compound; space group; theory; remark; formation enthalpy [eV/atom]
Nb4Co3; P6/mmm; RPA@r2SCAN; -; -0.11
InGaS2Se; Cm; DFT (LDA); doubtful: it includes the strain energy of another functional's geometry; -0.62
LuSc2CuO6; P-1; hybrid DFT (HSE06); -; -2.86
Hf5Nb3In4; Cm; hybrid DFT (HSE06); -; -0.13
ordered Mg0.8Zn0.2S0.2Te0.4Se0.4; P1; PBEsol+D3(BJ); doubtful: it includes the strain energy of another functional's geometry; -0.93
Y5PdIn4; P4/mmm; DFT-PBEsol; -; -0.62
ZrPtNiPd3; R3m; DFT (r2SCAN); -; -0.46
DyIr2Si2; I4/mmm; PET-OMat-S (machine-learned potential); -; -1.09
ZrTiSi; P4/nmm; DFT (LDA); doubtful: it includes the strain energy of another functional's geometry; -0.82
SrAgCuGe2; I-4m2; DFT-PBEsol; -; -0.37
La4AsTe3; I4/mmm; DFT (r2SCAN); -; -1.85
TiIrO4; Pmn2_1; OFR2; doubtful: it includes the strain energy of another functional's geometry; -2.01
ordered Mg0.4Cd0.6Se0.6Te0.4; R3m; hybrid DFT (HSE06); -; -0.91
K4AgAuBr10; P4mm; MS1; -; -1.07
Ta2Co5NiAl4; I4/mmm; DFT-PBEsol; -; -0.49
BaCaCdPBi; Cmc2_1; DFT (r2SCAN); -; -1.00
CsSnBiI4Br2; Cc; DFT (r2SCAN); doubtful: it includes the strain energy of another functional's geometry; -1.05
MgW4Ir5; P4/mmm; rev-vdW-DF2; doubtful: it includes the strain energy of another functional's geometry; -0.31
Mg4ScRh5; P4/mmm; DFT (LDA); doubtful: it includes the strain energy of another functional's geometry; -0.58
As4S3O; P1; r2SCAN+D3(BJ); -; -0.27
ordered W0.5Mo0.5S0.5Te1.25Se0.25; Cm; r2SCAN+D3(BJ); -; -0.43
HfZr2Rh2NiAl3; Amm2; DFT (r2SCAN); -; -0.85
MgHgPb2S2Se2; P2/m; MACE-MPA-0 (machine-learned potential); -; -0.57
La3CoGa3Ge2; P-62m; DFT-PBEsol; -; -0.67
Sr3In3SnGe2H3; R3; rSCAN; doubtful: it includes the strain energy of another functional's geometry; -0.49
Ta4Nb4Mo; I4/mmm; PET-OMAD-S (machine-learned potential); -; -0.05
TaWMo2C4; P3m1; vdW-DF-cx; doubtful: it includes the strain energy of another functional's geometry; -0.25
Ni2Co3Cu3Al8; Amm2; BEEF-vdW; doubtful: it includes the strain energy of another functional's geometry; -0.45
Rb2Mg2BiAs; Imma; DFT-PBEsol; -; -0.57
RbNaCdO2; C2/c; AM05; -; -1.22
TaAsO5; P4/n; r2SCAN+D3(BJ); -; -2.23
Co2Pd2Ni3; R3m; MACE-MPA-0 (machine-learned potential); -; 0.08